| crystal | space group | system | functional | theoretical smallest direct gap [eV] | experiment |
|---|---|---|---|---|---|
| TiO2 | P3121 | -0.5% uniaxial strain along [0001] | LDA | 3.305 | unstrained TiO2 (anatase, I41/amd): smallest direct gap 3.5 eV |
| Mo3WS8 | Pmm2, No. 25 | on the lattice of WMo3Se8 | HSE06@PBE | 1.706 | - |
| Sc4GaN5 | C2/m | - | WC | 1.242 | - |
| VTaLi2O6 | R3, No. 146 | +2% uniaxial strain along [0001] | PBE | 2.536 | - |